DFT results

| Crystal | Space group | System | Functional | Remark | Result |
|---|---|---|---|---|---|
| bixbyite In2O3 | Ia-3 | Ga on In's site next to interstitial H, charge +1, on the In site with 6 O at 2.13 to 2.23 Å, atom: O with 1 H at 0.99 Å, 3 In at 2.19 to 2.24 Å and 1 O at 2.57 Å, 1.0 Å from the defect | r²SCAN ΔSCF | such values missed their lab check | O 1s BE shift vs. pristine crystal 2.16 eV; initial-state contribution to the O 1s core-level shift relative to the perfect crystal 1.42 eV; final-state contribution to the O 1s core-level shift relative to the perfect crystal 0.74 eV |
| (0001) face of ruthenium with 25% of its hcp hollows filled by oxygen in a 2×2 superstructure | - | O atom (bonded to C, and to Ru of the surface) of intact adsorbed COS, adsorbate coverage of 0.99 per nm² | RPBE ΔSCF on r²SCAN+rVV10 geometries | not checked against measurements; partly dissociated, with a bond stretched by over 18%; at best metastable, as a reacted form is lower | O 1s BE shift (after adding the work function of the surface without adsorbates, reference: O attached to C in COS vapor) -4.70 eV |
| amorphous InGaZnO_x (In/Ga/Zn molar ratio 1/3/6) | - | O atom (of a hydroxyl; neighbours Zn at 1.97 Å (which has 4 O), Zn at 2.18 Å (4 O), In at 2.20 Å (6 O); H at 0.974 Å; 0.97 Å from the defect) at interstitial H (charge -1; as a hydroxyl; nearest metals Zn at 2.5 Å, Zn at 2.6 Å, In at 2.7 Å, Ga at 3.0 Å and Zn at 3.0 Å) | r²SCAN ΔSCF | a learned potential made the glass; it may ionize in a larger cell; metals trap two of the electrons, and in HSE06 such forms are almost never as stable as charge +1; includes a lasting rearrangement of the glass; without the cell's charged background, about 0.2 eV higher per unit of positive charge | oxygen 1s core-level binding energy minus its mean value in the film without defects 1.23 eV |
| La-doped HfO2/SiO2 on Si(001) | - | O atom (bonded to 2 Si at 1.65 to 1.68 Å with an angle of 131°; 3.2 Å from the defect's centre; 1.4 Å into the amorphous SiO2 from the Si/SiO2 interface at the channel's upper face) at a Si dangling bond (backed by three Si) (charge 0; spin moment 1 μB; 0.7 Å into the Si from the Si/SiO2 interface at the channel's upper face) in a stack | r²SCAN ΔSCF on HSE06 geometries | atoms' shifts narrowly missed their lab check; one small model of the interface; the mean of any spin-split line | XPS binding-energy shift of O 1s from the same atom's defect-free value -0.05 eV |
| all-amorphous HfO2-on-Al2O3 stack | - | O atom (bonded to 3 Hf at 2.03 to 2.19 Å; 4.9 Å from the defect's centre; 4.1 Å into the amorphous HfO2 from the interface) at an O vacancy (charge 0; 0.3 Å into the amorphous Al2O3 from the interface) in a stack | HSE06 ΔSCF | atoms' shifts narrowly missed their lab check; one small model of the interface | XPS binding-energy shift of O 1s from the same atom's defect-free value 0.01 eV |
| bare Cu(111) surface | - | O atom (in Cl3MoO; bonded to Mo, and to Cu of the surface) of reacted MoOCl4 (split into Cl3MoO (on Cu) and Cl (on Cu)), adsorbate coverage of 1.14 per nm² | PBEsol ΔSCF on r²SCAN+rVV10 geometries | not checked against measurements; other products may be lower | O 1s BE shift (after adding the work function of the surface without adsorbates, reference: O attached to Mo in MoOCl4 vapor) -3.37 eV |
| Al2O3 on GaN(0001) | - | O atom (bonded to 3 Al at 1.81 to 1.85 Å; 2.6 Å from the defect's centre; 5.0 Å into the amorphous Al2O3 from the interface at the Ga face (0001) of GaN) at an O vacancy (charge +2; 3.6 Å into the amorphous Al2O3 from the interface at the Ga face (0001) of GaN) in a stack | PBEsol ΔSCF on HSE06 geometries | atoms' shifts narrowly missed their lab check; one small model of the interface; the glass has partly ordered; includes a wider rearrangement of the stack | XPS binding-energy shift of O 1s from the same atom's defect-free value 1.30 eV; initial-state contribution to the O 1s core-level shift relative to the same atom without the defect 1.33 eV; contribution of final-state screening to the oxygen 1s XPS shift compared with the same atom without the defect -0.03 eV |
| MgO | Fm-3m | interstitial H, charge -1, atom: O with 6 Mg at 1.97 to 2.24 Å, 2.1 Å from the defect | PBEsol ΔSCF on r²SCAN geometries | such values missed their lab check | O 1s BE shift vs. pristine crystal -1.22 eV |
| Al2O3/Al0.25Ga0.75N(0001) | - | O atom (bonded to 2 Al at 1.69 to 1.73 Å with an angle of 120°; 3.4 Å from the defect's centre; 4.9 Å into the amorphous Al2O3 from the interface at the Ga face (0001) of Al0.25Ga0.75N) at an O vacancy (charge 0; 3.9 Å into the amorphous Al2O3 from the interface at the N face (000-1) of Al0.25Ga0.75N) in a stack | r²SCAN ΔSCF on HSE06 geometries | atoms' shifts narrowly missed their lab check; one small model of the interface; the glass has partly ordered | XPS binding-energy shift of O 1s from the same atom's defect-free value -0.04 eV |
| clean (100) surface of silicon with p(2×2) ordering of buckled dimers | - | O atom (bonded to C; O-C 1.18 Å) of intact adsorbed Co(CO)3(NO), adsorbate coverage of 0.85 per nm² | HSE06 ΔSCF on r²SCAN+rVV10 geometries | not checked against measurements; less sure, as electrons probably drifted into a level that the hole pulls down | O 1s binding energy shift relative to O bonded to C in gas-phase Co(CO)3(NO) -3.37 eV |
| clean (100) surface of germanium with p(2×2) ordering of buckled dimers | - | O atom (in CO; bonded to C) of reacted Mo(CO)6 (split into C5MoO5 (on Ge) and CO (on Ge)), adsorbate coverage of 0.78 per nm² | r²SCAN ΔSCF on r²SCAN+rVV10 geometries | not checked against measurements; other products may be lower; less sure, as electrons probably drifted into a level that the hole pulls down | core-level O 1s binding-energy shift (relative to O bonded to C in gaseous hexacarbonylmolybdenum) -1.45 eV; final-state (screening) part of the O 1s shift (relative to O bonded to C in gaseous hexacarbonylmolybdenum) -2.50 eV |
| wurtzite ZnO | P63mc | S on O's site next to Sn on Zn's site, charge +2, atom: O with 1 Sn at 2.01 Å and 3 Zn at 2.03 to 2.07 Å, 2.0 Å from the defect | PBEsol ΔSCF on r²SCAN geometries | such values missed their lab check | O 1s BE shift vs. pristine crystal 1.21 eV |
| amorphous InGaZnO_x (In/Ga/Zn molar ratio 4/1/1) | - | O atom (of a hydroxyl; neighbours Ga at 1.85 Å (which has 4 O), In at 2.16 Å (4 O); H at 1.007 Å; 1.01 Å from the defect) at an O vacancy holding two H (charge +2; as one H on metal and a hydroxyl; the missing O was bonded to 2 In, 1 Ga and 1 Zn; nearest metals In at 1.6 Å, Ga at 2.4 Å, In at 2.5 Å, Zn at 2.8 Å and In at 3.7 Å) | r²SCAN ΔSCF | a learned potential made the glass; without the cell's charged background, about 0.2 eV higher per unit of positive charge | oxygen 1s core-level binding energy minus its mean value in the film without defects 1.37 eV |
| bare TiN(100) | - | O atom (in C5H2F5O2; bonded to C, and to Ti of the surface; accepting an H bond from O) of reacted hexafluoroacetylacetone (enol) (split into C5H2F5O2 (on Ti) and F (on Ti)), coverage 0.86 per nm² | RPBE ΔSCF on r²SCAN+rVV10 geometries | not checked against measurements; other products may be lower | core-level O 1s binding-energy shift (relative to O bonded to C in gaseous Hhfac, after adding the adsorbate-free surface's work function) -4.17 eV |
| sapphire (aluminium oxide) | - | complex formed by substitutional F on the O site and substitutional F on the O site, charge 0, atom: O with 4 Al at 1.79 to 2.06 Å, 3.1 Å from the defect | PBEsol ΔSCF on r²SCAN geometries | such values missed their lab check | O 1s BE shift vs. pristine crystal -0.96 eV |
| SiO2/Si(001) stack (structure 3) | - | O atom (bonded to 2 Si at 1.62 to 1.64 Å with an angle of 132°; 3.4 Å from the defect's centre; 1.6 Å into the Si from the interface) at a Si dangling bond (backed by three Si, a model of the Pb1 centre) (charge 0; spin moment 1 μB; 1.1 Å into the Si from the interface) in a stack | PBEsol ΔSCF on HSE06 geometries | atoms' shifts narrowly missed their lab check; one small model of the interface; the mean of any spin-split line; includes this model's interface dipole | O 1s core-electron binding energy shift (ΔCEBE), zeroed at the interior average of the amorphous SiO2 film without the defect -1.63 eV |
| monoclinic zirconium oxide | P21/c | complex formed by substitutional N on the O site and an O vacancy defect, charge -1, on the O site with 4 Zr at 2.15 to 2.27 Å, atom: O with 3 Zr at 2.03 to 2.17 Å and 1 N at 2.58 Å, 2.6 Å from the defect | r²SCAN ΔSCF | such values missed their lab check | O 1s BE shift referenced to the same crystallographic site in the pristine host -0.38 eV; O 1s binding energy minus its site-averaged value in the defect-free lattice -0.61 eV; initial-state O 1s binding-energy shift with respect to the corresponding site in the pristine crystal -0.32 eV; final-state relaxation contribution to the O 1s BE shift from the perfect-lattice value at the same site -0.06 eV |
| HfO2 on the Ga-terminated GaAs(001) surface | - | O atom (bonded to 4 Hf at 2.15 to 2.35 Å; 5.6 Å into the amorphous HfO2 from the interface) in a stack | HSE06 ΔSCF | atoms' shifts narrowly missed their lab check; one small model of the interface | O 1s binding energy shift relative to the average inside the amorphous HfO2 0.04 eV |
| orthorhombic-phase (100) HfO2 on top of a-SiO2 | - | O atom (bonded to 2 Si at 1.58 to 1.82 Å with an angle of 89°; 2.4 Å from the defect's centre; 2.3 Å into the amorphous SiO2 from the interface) at interstitial O (charge -2; 4.1 Å into the amorphous SiO2 from the interface) in a stack | HSE06 ΔSCF | atoms' shifts narrowly missed their lab check; one small model of the interface; atoms move off their sites; not converged with the cell's size | XPS binding-energy shift of O 1s from the same atom's defect-free value -3.14 eV |
| HZO | Pc | substitutional S on the O site, polar orthorhombic phase, Hf and Zr in alternate (001) planes, charge 0, on the O site with 2 Hf at 2.04 to 2.14 Å and 1 Zr at 2.17 Å, atom: O with 2 Hf at 2.07 to 2.14 Å and 2 Zr at 2.20 to 2.29 Å, 4.2 Å from the defect | HSE06 ΔSCF on r²SCAN geometries | such values missed their lab check | O 1s BE shift referenced to the same crystallographic site in the pristine host 0.23 eV; O 1s binding energy minus its site-averaged value in the defect-free lattice 0.47 eV |
| amorphous In-Ga-Zn oxide (In:Ga:Zn = 2:1:2) | - | O atom (of a hydroxyl; neighbours Ga at 2.00 Å (which has 5 O), In at 2.22 Å (6 O), In at 2.26 Å (5 O); H at 0.983 Å; 0.98 Å from the defect) at interstitial H (charge -1; as a hydroxyl; nearest metals Ga at 2.3 Å, In at 2.4 Å, Zn at 2.7 Å, In at 2.7 Å and Zn at 2.8 Å) | LAK ΔSCF on r²SCAN geometries | a learned potential made the glass; it may ionize in a larger cell; metals trap two of the electrons, and in HSE06 such forms are almost never as stable as charge +1; without the cell's charged background, about 0.2 eV higher per unit of positive charge | oxygen 1s core-level binding energy minus its mean value in the film without defects 1.86 eV |
| rutile (titania) | - | complex formed by a Ti vacancy defect and a H interstitial, charge -3, atom: O with 1 H at 0.98 Å and 2 Ti at 1.97 to 2.01 Å, 1.0 Å from the defect | r²SCAN ΔSCF | such values missed their lab check | O 1s BE shift vs. pristine crystal 1.09 eV; initial-state contribution to the O 1s core-level shift relative to the perfect crystal 0.17 eV; final-state contribution to the O 1s core-level shift relative to the perfect crystal 0.92 eV |
| amorphous In-Ga-Zn oxide (In:Ga:Zn = 2:2:1) | - | O atom (neighbours In at 2.09 Å (which has 6 O), In at 2.14 Å (6 O), In at 2.15 Å (5 O), Zn at 2.15 Å (5 O)), defect-free, quenched sample 2 | HSE06 ΔSCF on r²SCAN geometries | not checked against measurements; a learned potential made the glass | oxygen 1s core-level binding energy minus its mean value in the film without defects -0.01 eV |
| amorphous In-Zn-O with In:Zn = 5:1 | - | O atom (of a hydroxyl; neighbours In at 2.24 Å (which has 6 O), In at 2.27 Å (6 O), In at 2.33 Å (6 O); H at 1.007 Å; 1.01 Å from the defect) at interstitial H (charge +1; as a hydroxyl; nearest metals Zn at 2.2 Å, In at 2.5 Å, In at 2.5 Å, Zn at 2.7 Å and In at 2.8 Å) | r²SCAN ΔSCF | a learned potential made the glass; without the cell's charged background, about 0.2 eV higher per unit of positive charge | oxygen 1s core-level binding energy minus its mean value in the film without defects 1.20 eV |
| amorphous InGaZnO4 generated with a cooling rate of 3 K/ps | - | O atom (of a hydroxyl; neighbours Zn at 2.05 Å (which has 5 O), Zn at 2.08 Å (5 O), In at 2.34 Å (5 O); H at 0.973 Å; 0.97 Å from the defect) at interstitial H (charge +1; as a hydroxyl; nearest metals Zn at 2.5 Å, Zn at 2.6 Å, In at 2.7 Å, Zn at 2.9 Å and Zn at 3.0 Å) | LAK ΔSCF on r²SCAN geometries | a learned potential made the glass; without the cell's charged background, about 0.2 eV higher per unit of positive charge | oxygen 1s core-level binding energy minus its mean value in the film without defects 1.59 eV |
| TiN(001)/amorphous HfO2/TiN(001) with an excess of 5.2 O atoms nm⁻² | - | added O atom (bonded to 5 Ti at 2.08 to 2.20 Å; 2.3 Å into the electrode from the electrode's outer plane) at interstitial O (2.3 Å into the electrode from the electrode's outer plane) in a stack | LAK ΔSCF on r²SCAN geometries | atoms' shifts narrowly missed their lab check; one small model of the interface; the stack has a lower, rebuilt form; includes a wider rearrangement of the stack; the shift's zero is unsure by a few tenths of an eV; includes this model's interface dipole | O 1s binding energy minus its average over sites 3 to 5.5 Å from the metal in amorphous HfO2 without the defect 0.89 eV |
| amorphous In-Zn-O with In:Zn = 1:1 | - | O atom (neighbours Zn at 2.00 Å (which has 4 O), Zn at 2.03 Å (4 O), Zn at 2.07 Å (4 O), In at 2.21 Å (6 O); 3.42 Å from the defect) at an O vacancy holding one H (charge +1; as H on metal; the missing O was bonded to 1 In and 3 Zn; nearest metals Zn at 1.9 Å, In at 1.9 Å, Zn at 2.1 Å, Zn at 2.6 Å and Zn at 3.3 Å) | LAK ΔSCF on r²SCAN geometries | not checked against measurements; a learned potential made the glass; without the cell's charged background, about 0.2 eV higher per unit of positive charge | oxygen 1s core-level binding energy minus its mean value in the film without defects 0.19 eV |
| amorphous InGaZnO_x (In/Ga/Zn molar ratio 3/1/2) | - | O atom (neighbours Zn at 1.94 Å (which has 5 O), In at 2.12 Å (5 O), In at 2.31 Å (6 O), In at 2.33 Å (6 O)), undefected host, quenched structure no. 1 | LAK ΔSCF on r²SCAN geometries | not checked against measurements; a learned potential made the glass | oxygen 1s core-level binding energy minus its mean value in the film without defects 0.21 eV |
| tetragonal strontium titanium oxide | - | atom: O with 2 Ti at 1.96 Å and 4 Sr at 2.67 to 2.85 Å | r²SCAN ΔSCF | such values missed their lab check | O 1s binding energy minus its site-averaged value in the defect-free lattice 0.00 eV |
| α-quartz silicon dioxide | - | substitutional P on the Si site, charge +1, atom: O with 1 P at 1.53 Å and 1 Si at 1.67 Å, 1.5 Å from the defect | PBEsol ΔSCF on r²SCAN geometries | such values missed their lab check | O 1s BE shift vs. pristine crystal 2.36 eV |
| all-amorphous Al2O3-on-In3GaZn2O8 stack | - | O atom (bonded to 2 Ga at 1.79 to 2.01 Å and 1 Zn at 1.95 Å; 3.5 Å from the defect's centre; 1.5 Å into the amorphous In3GaZn2O8 from the interface) at an O vacancy (charge +2; 0.1 Å into the amorphous In3GaZn2O8 from the interface) in a stack | r²SCAN ΔSCF on HSE06 geometries | atoms' shifts narrowly missed their lab check; one small model of the interface; includes a wider rearrangement of the stack; atoms move off their sites | O 1s core-electron binding energy shift (ΔCEBE), zeroed at the interior average of the amorphous In3GaZn2O8 film without the defect 0.63 eV |
| amorphous InGaZnO_x (In/Ga/Zn molar ratio 2/3/1) | - | O atom (neighbours Ga at 1.83 Å (which has 4 O), Ga at 1.86 Å (5 O), Zn at 2.24 Å (4 O)), undefected host, quenched structure no. 2 | HSE06 ΔSCF on r²SCAN geometries | not checked against measurements; a learned potential made the glass | oxygen 1s core-level binding energy minus its mean value in the film without defects -0.48 eV |